DFT results

Within PBEsol, the (100) facet of Fe$_{2}$MnNi$_{3}$ (space group #129) (3.5-Å-thick slab) is found to have an average nearest-neighbour interatomic distance of 2.405 Å, a film thickness measured between the outermost atomic centers of 2.489 Å and a minimum nearest-neighbour distance of 2.358 Å.

Within r²SCAN, Al$_{5}$Ni$_{4}$Ti (space group #123) is found to have a volume of 13 A^3/atom.

CsClF6 (space group R-3m) was studied in HSE06, where its calculated E$_{g}$ equals 4.3 eV.

Within LAK, Pb at the Ga position in BaFGaO$_{4}$Sr$_{2}$ (space group #140) (substitution level 1/4) is found to have a total spin magnetic moment of the cell of 1 μ_B and a maximum local spin moment of 0.178 μ_B.